Calculated properties

According to PET-OMat-S (machine-learned potential), Ti8Mo4Ni3Rh (Pm-3m) has a bulk modulus of 170 GPa. According to SevenNet-0 (machine-learned potential), Ni4ZnAl3 intermetallic (P4/mmm, no. 123) has a bulk modulus of 157 GPa. At the HSE06 level, calcium manganese iron silicide (CaMnFeSi2) (I-4m2, no. 119) (remark: doubtful: the cell isn't fully relaxed) shows a bulk modulus of 73 GPa. According to MACE-MPA-0 (machine-learned potential), Ir2MgAl intermetallic (P4/mmm, no. 123) has a bulk modulus of 203 GPa. According to rVV10, Al2As4SiZn (I-42m, no. 121) has a bulk modulus of 65 GPa. According to PET-MAD-S 1.6 (machine-learned potential), Ta2AuAl intermetallic (I4/mmm, no. 139) has a bulk modulus of 185 GPa. At the Stillinger-Weber (force field) level, Cd3S2SeTe3Zn3 (Pm, no. 6) shows a bulk modulus of 62 GPa. At the PET-MAD-S 1.6 (machine-learned potential) level, C4Hf6NZr2 (C2/m, no. 12) shows a bulk modulus of 143 GPa.